Simulation summary

Ca1 S2 Se2 Sn3 (space group P4/mmm, No. 123) | r2SCAN | bulk modulus: 56 GPa
Cd2SSe (space group R3m) | PBEsol | calculated widest gap near the Fermi level: 0.550 eV | calculated gap between filled and empty levels: 0.550 eV